| Formula | Symmetry | Method | V/N [A^3/atom] |
|---|---|---|---|
| Al1 Ni2 Si3 | I-42d, no. 122 | r2SCAN | 13.2 |